First-principles data

TaNbMo2P4 (space group P3m1, trigonal), point defect Cl_P (site 3 of 8), 12.5% Cl / BEEF-vdW / density of electronic states g(E) within roughly 0.4 eV on either side of the Fermi level: 0.483 states/eV per atom
Ti4Cu3 (space group P6/mmm) / r2SCAN / density of electronic states g(E) within roughly 0.4 eV on either side of the Fermi level: 1.199 states/eV per atom / Hill-averaged shear modulus GH: 52.00 GPa / VRH Young's modulus: 138.5 GPa / elastic tensor component C11: 207.4 GPa / elastic tensor component C12: 115.6 GPa / elastic tensor component C13: 95.33 GPa
ZrTiMo2Si4 (space group Pmm2, orthorhombic), neutral point defect O_i, 32-atom cell / PBEsol / density of electronic states g(E) within roughly 0.4 eV on either side of the Fermi level: 0.608 states/eV per atom
MgFeC2O6 (space group R-3, rhombohedral) / optB88-vdW / density of electronic states g(E) within roughly 0.4 eV on either side of the Fermi level: 0.320 states/eV per atom / spin polarisation in the vicinity of the Fermi level: -100 % / maximum atom-resolved spin moment: 3.586 μ_B
AgInSe2 (space group R-3m, rhombohedral) / PBEsol / density of electronic states g(E) within roughly 0.4 eV on either side of the Fermi level: 0.365 states/eV per atom
TiPtPd (space group Pnma, orthorhombic) / r2SCAN / density of electronic states g(E) within roughly 0.4 eV on either side of the Fermi level: 0.593 states/eV per atom
Hf2Cr3Mn (space group R-3m, rhombohedral) / r2SCAN / density of electronic states g(E) within roughly 0.4 eV on either side of the Fermi level: 0.707 states/eV per atom
Ta2Nb2Mn (space group I4/mmm), neutral Nb vacancy, 25-atom cell / v2-sregTM / density of electronic states g(E) within roughly 0.4 eV on either side of the Fermi level: 0.873 states/eV per atom
CsCl-type VRu, point defect Cu_V, 1 in 16 / r2SCAN / density of electronic states g(E) within roughly 0.4 eV on either side of the Fermi level: 1.239 states/eV per atom
HfZrS3Te (space group P-3m1, trigonal), neutral point defect S_Hf, 36-atom cell / HSE06+D3(BJ) / density of electronic states g(E) within roughly 0.4 eV on either side of the Fermi level: 0.202 states/eV per atom
Sc2Rh5CuB2 (space group P4/mbm, tetragonal), point defect Li_Cu, 1 in 4 / vdW-DF2 / density of electronic states g(E) within roughly 0.4 eV on either side of the Fermi level: 0.473 states/eV per atom
MgRh4Zn2In (space group P4/mmm, tetragonal) / PBEsol / density of electronic states g(E) within roughly 0.4 eV on either side of the Fermi level: 0.569 states/eV per atom
Hf6N2O (space group P-31m, trigonal) / vdW-DF3-opt1 / density of electronic states g(E) within roughly 0.4 eV on either side of the Fermi level: 0.656 states/eV per atom
HfZrNb2Si2 (space group I4mm), Al substituting for Si (next to 4 Hf, 4 Nb and 1 Zr), 1 in 10 / PBEsol / density of electronic states g(E) within roughly 0.4 eV on either side of the Fermi level: 0.517 states/eV per atom
Hf3Cu (space group P4/mmm, tetragonal), point defect Ti_Hf (13-fold site), 1 in 24 / PBEsol / density of electronic states g(E) within roughly 0.4 eV on either side of the Fermi level: 0.883 states/eV per atom
Ba2Au6ZnGa (space group R-3m, rhombohedral) / HSE12s / density of electronic states g(E) within roughly 0.4 eV on either side of the Fermi level: 0.374 states/eV per atom